Computed values

## dehydrated amorphous SiO$_2$ with strained, exposed Si sites and 1.4 free OH/nm², Si atom (bonded to H and 3 C) of intact adsorbed SiHMe3, coverage 0.69 per nm²
HSE06 ΔSCF on r²SCAN+rVV10 geometries results
remark: its lab check passed, but had no case like this; one small patch, and a learned potential made the glass; the surface is metastable, as it has a lower form; at best metastable, as a reacted form is lower
Si 2p3/2 BE (vs. E$_{vac}$ of the adsorbate-free surface, one-point calibration to experiment): 107.14 eV
Si 2p3/2 BE shift from the substrate signal: -1.71 eV